First-principles data

Within r2SCAN+rVV10, C11H18EuI2N4O3 (P-1) is found to have a J_s of 0.18 T.